PBEsol with a finer k-mesh on r²SCAN+rVV10 geometries predicts that a shorted SrRuO3(001)/BaTiO3(001)/SrRuO3(001) MFM stack (tetragonal P4mm ferroelectric, SrO electrode termination) (17 cation planes thick, ending in TiO2, cubic perovskite SrRuO3 strained to fit the film, abrupt single-domain model, with Zr in place of all the outermost cations at its top interface, at the top electrode) (remark: the same calculation in r2SCAN+rVV10 missed its lab check; a band edge is near the Fermi level in r2SCAN+rVV10, so carriers may spill into the film; includes any change in the interface's bonding) has an n-type SBH difference between polarization states (away from minus toward the electrode) of 0.24 eV. r²SCAN gives 1/2[1-10](111) slip in BN (F-43m) (in the shuffle set, with 10×10²⁰ free holes per cm³) (remark: not checked against measurements) a γus (normal and lateral relaxation) of 6766 mJ/m² and a normalised shear displacement at the peak of the γ-line, relaxed laterally and along the normal of 0.5. ωB97M-V with measured sublimation enthalpies predicts that the reaction Ir(C2H4)2Cp(g) + 5/2 H2(g) → Ir(s) + 9/2 C2H4(g) (remark: this method missed its lab check) has a reaction enthalpy ΔH at T = 298 K of -0.01 eV. rev-vdW-DF2//r²SCAN+rVV10 gives the reaction Ga(CH3)2* + F* + CH4(g) → Ga(CH3)3* + HF(g) at a top Ga atom (originally bonded to 5 F) on 5-coordinated surface site of GaF3 (01-12) (2.01 nm² cell) (remark: not checked against measurements; a state may be metastable) a reaction energy of the ligand's uptake of 1.92 eV.